r2SCAN+SOC predicts that the (010) surface of CuPbAsO4 (P-1) (11.4 Å film) has a calculated minimum direct band gap of 2.106 eV. sX-LDA gives Cs3K2RbSb2(11-20) surface (P3m1) (t_film = 15.4 Å) a calculated minimum direct band gap of 0.185 eV. HSE06 predicts that IrKSe2(11-20) surface (R-3m) (t_film = 7.7 Å) has a calculated minimum direct band gap of 1.308 eV. HSEsol gives CdCsLiO2(010) surface (P-1) (t_film = 22.5 Å) a calculated minimum direct band gap of 2.630 eV. HISS gives AgLaSeTe(11-20) surface (R-3m) (t_film = 9.5 Å) a calculated minimum direct band gap of 2.619 eV. HSE06 gives I3RbZn(001) surface (C2/m) (t_film = 11.7 Å) a calculated minimum direct band gap of 4.458 eV. HISS gives CdO6SnW(100) surface (P4_2nm) (t_film = 7.3 Å) a calculated minimum direct band gap of 4.593 eV. HISS predicts that CuOSSc(100) surface (P4/nmm) (t_film = 3.6 Å) has a calculated minimum direct band gap of 2.833 eV. HISS gives GaInO2(11-20) surface (R-3m) (t_film = 9.0 Å) (remark: doubtful) a calculated minimum direct band gap of 1.194 eV. HISS gives GeTe(001) surface (P4/m) (t_film = 9.9 Å) a calculated minimum direct band gap of 1.425 eV. HSE06 predicts that PdSeI2 (P-1) has a calculated minimum direct band gap of 0.987 eV. r2SCAN+D3(BJ) predicts that CdS3Te2Zn4(010) surface (Imm2) (t_film = 8.1 Å) has a calculated minimum direct band gap of 1.377 eV.